First-principles data

r2SCAN run on CaRu2BSi2 (P4/mmm) finished: lattice constant a = 4.112 Å, lattice constant c = 5.301 Å, density = 5.728 g/cm³, mean distance to the nearest neighbour = 2.272 Å, mean distance from Si to its 5 nearest neighbours = 2.493 Å
r2SCAN run on La2Pd3Zn4Al (#115) finished: lattice constant a = 4.138 Å, lattice constant c = 11.34 Å